Computed values

ZrRuCo$_4$ in F-43m by SOGGA11 => magnetization M 1.05 μB/atom